Simulation summary

interstitial Na in amorphous Si₂N₂O, charge state q = +1, lowest-energy site per supercell, averaged over supercells by r2SCAN (remark: a learned potential made the glass; the guest binds to a flaw of the glass in some cells) → Bader charge of Na 0.90 e, net spin moment 0 μB
monoclinic HfO2 (P21/c), Si on Hf's site, charge 0, C1 symmetry, local vibrational mode: the highest of 2, mainly a stretch of O-Si by RPBE at r2SCAN's lattice (remark: its lab check passed, but had no case like this) → harmonic frequency 913 cm^-1
otherwise clean Si(001)-2×1, with one P atom just under the site, reaction BH2* → BH* + H* (decomposition of an adsorbed fragment; the group's H moves to a surface Si atom that is three or more bonds from its site, and its B atom bonds to a surface Si atom that is two bonds from its site) at the two atoms of one dimer (Si-BH2 and Si-H), 2.36 nm² cell by r2SCAN+rVV10 (remark: its electronic state is in doubt; the surface rearranged as it relaxed) → d(H–Si) at the TS (bond formed) 1.71 Å, d(B–Si) at the TS (bond formed) 2.05 Å, d(B–H) at the TS (bond cleaved) 1.53 Å, lower bound on ν‡ (imaginary mode, absolute value) 458 cm^-1
bare W(110), reaction [C4H10O3P]H* + HfCl4 → [C4H10O3P]HfCl3* + HCl at a full inhibitor layer of butylphosphonic acid (bound by BuPO3H2 → PC4H10O3* + ½ H2; 5.4 per nm²), 1.48 nm² cell, gas at 10 Pa by transition-state theory on rev-vdW-DF2//r2SCAN+rVV10 (remark: not checked against measurements; from a constrained structure, not a true saddle; the final products' energy is unknown; with estimated vibrations) → log10 of the net turnover frequency in s⁻¹ at 150 °C, neglecting competing reactions -36.3, log10 of the net turnover frequency in s⁻¹ at 250 °C, neglecting competing reactions -29.5, log10 of the net turnover frequency in s⁻¹ at 350 °C, neglecting competing reactions -24.9
wurtzite GaN containing 50 at.% scandium relative to total cations, (0001) film, εxx = εyy = +2%, single SQS cell (Ga₂₄Sc₂₄N₄₈) by r2SCAN+rVV10 → mass per unit volume 4.682 g/cm3, effective frequency of polar phonons polarised perpendicular to c 521 cm^-1, effective polar phonon frequency along the c axis 370 cm^-1
the aqueous equilibrium [Cu(NH3)5]²⁺ + NH3 ⇌ [Cu(NH3)6]²⁺ by r2SCAN-D4/SMD//B3LYP-D4 with 12 explicit outer waters (remark: the same calculation in ωB97M-V/SMD missed its lab check; the method's mean absolute error on like measurements is 1.9 log units) → log₁₀ K_bind (25 °C) -3.0
bare GaN(10-10) slab, etch step PF3(g) → F (on 1 Ga) + PF2 (on 1 Ga and 1 N) (PF3 breaking its P-F bond), 0.99 nm² slab model by rev-vdW-DF2//r2SCAN+rVV10 (remark: not checked against measurements; the path starts from an adduct; the saddle covers only a later part of the step) → ΔE‡ relative to the adsorbed reactants 0.04 eV, barrier height relative to the separated reactants -0.45 eV, ΔE‡_overall (maximum of Ej − Ei with state j after state i) 0.04 eV
OH-covered Cu₂O(100) (5.6 bridging OH per nm²), a model for native Cu oxide, HfCl4 adsorbed on a full inhibitor layer of butanethiol (bound by BuSH + OH* → C4H9S* + H2O; 5.6 per nm²), in-plane cell area 1.43 nm², pressure of the gas 10 Pa by transition-state theory on HSE06-D3(BJ)//r2SCAN+rVV10 (remark: not checked against measurements; with estimated vibrations) → lg θeq for molecular adsorption at 250 °C, with no reactions considered -9.7
the gas-phase oxidative addition Mo(CH2CHCH2)Cp(CO) + Si2H6 → Mo(CH2CHCH2)(SiH3)2Cp(CO) by ωB97X-D3(BJ) → first reactant's Hirshfeld charge on molybdenum 0.43 e, Si–Si distance of the second reactant's reacting bond 2.33 Å, Mayer bond index of the reacting Si–Si bond of the second reactant 0.95, second reactant's Hirshfeld charge on the reaction-site silicon atom 0.2 e
amorphous Al₂O₃ surface bearing 7.2 OH groups per nm², reaction O-H* + HfCl4 → O-HfCl3* + HCl, in-plane cell area 1.11 nm², pressure of the gas 10 Pa by transition-state theory on ωB97M-V//r2SCAN+rVV10 (remark: not checked against measurements; one patch of a glass that a learned potential made; other bonds change too; the slab has a lower form) → EA (Arrhenius) for volatile product desorption at 250 °C 0.18 eV, log10 k_des (k_des in s⁻¹) for the gaseous product at 250 °C 12.8
beta-Si₃N₄ (#176), C_Si–O_N center, q = 0, S = 1/2, 3-fold coordinated N site with a mean Si–N distance of 1.73 Å, approximate Cs symmetry by DD-PBE0 on HSE06 geometries → combined contribution of all carbon atoms to the net spin magnetisation 0.64 electrons, combined contribution of all nitrogen atoms to the net spin magnetisation 0.24 electrons, combined contribution of all oxygen atoms to the net spin magnetisation 0.00 electrons, combined contribution of all silicon atoms to the net spin magnetisation 0.11 electrons
CH₃C(CH₂)NC(CH₃)NC(CH₃)CH₃ on Ni-terminated δ-Ni₂Si(100), axes b < a < c by optB88-vdW//rev-vdW-DF2 (remark: the same calculation in rev-vdW-DF2 missed its lab check) → adsorption energy E_ads (negative = bound) -2.82 eV, formation energy w.r.t. CH₄(g) + NH₃(g) + H₂(g) 6.19 eV
bixbyite In₂O₃ (#206), Nb_In defect, +2 charge state on the C2 indium site, excluding phonon scattering by free carriers by PBEsol (partly with r2SCAN force constants) + T-matrix and Boltzmann transport (remark: the same calculation in r2SCAN missed its lab check on dopants that give free carriers; the defect's scattering is probably a little low) → lattice thermal conductivity (LTC) with 1 × 10^17 defects/cm^3 at T = 300 K 12.8 W/m-K, phonon heat conductivity for 1 × 10¹⁸ defects per cubic centimetre at 300 K 12.8 W/m-K, phonon thermal conductivity at 300 K and a defect density of 1 × 10¹⁹ cm⁻³ 12.7 W/m-K, κ_latt(300 K) at a defect concentration of 1×10²⁰ cm⁻³ 11.7 W/m-K, lattice thermal conductivity at 300 K for a defect concentration of 1 × 10²¹ cm⁻³ 8.20 W/m-K
amorphous InGaZnO₄ with a low mass density of 4.75 g cm⁻³, Zn atom (bonded to 4 O; 3.44 Å from the defect) at an O vacancy holding one H (charge +1; as H on metal; the missing O was bonded to 2 In and 1 Ga; nearest metals Ga at 1.9 Å, In at 2.4 Å, In at 2.9 Å, Zn at 3.3 Å and Zn at 4.0 Å) by r2SCAN (remark: such values missed their lab check; a learned potential made the glass) → QCC C_Q for Zn-67 -31.2 MHz, quadrupolar asymmetry parameter ηQ 0.19
fcc Ir(111)/hcp Ru(0001)/fcc Ir(111) heterostructure with an Ru thickness of 2 atomic planes, stacked bottom to top, max. strain 0.4%, parallel close-packed directions, aligned electrodes by r2SCAN + Landauer transport (remark: this method missed its lab check on sharp joins of pure metals; an idealized interface) → Sharvin-corrected specific resistance 0.298 fΩ m², average electron reflection coefficient 36.1 %, Landauer conductance divided by cross-sectional area 1.214 ×10¹⁵ S/m²
Si(111), with one H on each top Si atom, etch step (*Si)GeH2F → *SiF + GeH2(g) (GeH2 leaving), 1.15 nm² cell by r2SCAN+rVV10 (remark: the saddle covers only part of the step) → change in the slab's outward dipole per simulation cell on going from the unreacted surface to the saddle point 0.13 e Å, net charge on the reacting Si atom at the transition state from Hirshfeld population analysis 0.11 e, net charge on the reacting Ge atom at the transition state from Hirshfeld population analysis 0.24 e, net charge on the reacting F atom at the transition state from Hirshfeld population analysis -0.14 e
Cl atom loss from gaseous RuCl₂(CO)₂ to form RuCl(CO)₂ by ωB97M-V//ωB97X-D3(BJ) (remark: not checked against measurements) → BDE at 0 K 2.81 eV
a free-standing (0001) film of 10 cation layers cut from wurtzite (P63mc) AlN, 2×2 cell, with 3 × (F⁻ added on the positive face and H⁺ added on the negative face) per 33 Å² cell by r2SCAN+rVV10 (remark: not checked against measurements) → cation sublattice layer spacing L7–L8 (L1 at the positive face of the polarization P) 2.494 Å, cation sublattice layer spacing L8–L9 (L1 at the positive face of the polarization P) 2.494 Å, cation sublattice layer spacing L9–L10 (L1 at the positive face of the polarization P) 2.498 Å
the aqueous cleavage of the Si-Si bond of Si(OH)F-Si on an edge of a ten-atom cage cut from silicon and capped with H, as on a (100) face (a cluster model of silicon) by water, 3 further explicit waters, in pure water, direct path with no adduct by LC-ωPBE-D3(BJ)/SMD//B3LYP-D4 (remark: this method missed its lab check) → Gibbs free energy of activation ΔG‡ at 25 °C for the greatest climb from the reactants or any previously reached minimum 89.3 kJ mol⁻¹, log10 of the pseudo-first-order Eyring rate constant per bond in s⁻¹ at 25 °C in pure water -2.8
[SeO₄]2- (solvent: water), tetrahedral coordination, spin singlet by B3LYP-D4/C-PCM with 12 explicit outer waters → average Se=O bond length 1.662 Å, average number of HBs donated to the outer solvating waters 0.0, average number of HBs accepted from the outer solvating waters 9
BaSi (barium silicide) (#63), DFT-r2SCAN optimised structure, c0 < a0 < b0 by r2SCAN + SOC → ballistic-limit conductance per cross-sectional area, current crossing the (001) plane 0.147 ×10¹⁵ S/m², ballistic-limit conductance per cross-sectional area, current crossing the (100) plane 0.0779 ×10¹⁵ S/m², ballistic-limit conductance per cross-sectional area, current crossing the (010) plane 0.0563 ×10¹⁵ S/m², ballistic-limit conductance per cross-sectional area, current crossing the (110) plane 0.0801 ×10¹⁵ S/m², ballistic-limit conductance per cross-sectional area, current crossing the (101) plane 0.126 ×10¹⁵ S/m², ballistic-limit conductance per cross-sectional area, current crossing the (011) plane 0.141 ×10¹⁵ S/m²
step in which adsorbed CH₃C(O)NCH₂ and adsorbed O react to give adsorbed CH₃C(O)NCH and adsorbed OH on Rh(111) by optB88-vdW//rev-vdW-DF2 (remark: not checked against measurements) → reaction energy with each species adsorbed separately 0.45 eV
amorphous 1:3:2 indium-gallium-zinc oxide, 13 O atoms (those within 4 Å of the defect) at an O vacancy holding one H (charge +1; as H on metal; the missing O was bonded to 1 In, 1 Ga and 2 Zn; nearest metals Ga at 1.8 Å, Zn at 1.9 Å, In at 2.4 Å, Zn at 2.6 Å and Ga at 3.6 Å) by r2SCAN (remark: not checked against measurements; a learned potential made the glass; without the cell's charged background, about 0.2 eV higher per unit of positive charge) → mean initial-state chemical shift in O 1s binding energy with respect to the same sites in the defect-free host -0.03 eV
the reaction AlH3(N(CH3)3)* → AlH2(N(CH3)3)* + H* on Mo(110) precovered with 5.3 Br per nm², 1.12 nm² cell by harmonic transition-state theory on RPBE//rev-vdW-DF2 (remark: the layer rearranges into a higher form than its reference, and a lower one may exist; it may split as it lands; may be too fast, as any rise to the separated fragments isn't counted) → log10(kf/s⁻¹) at 200 °C 11.1, log10(kf/s⁻¹) at 300 °C 11.5, log10(kf/s⁻¹) at 400 °C 11.7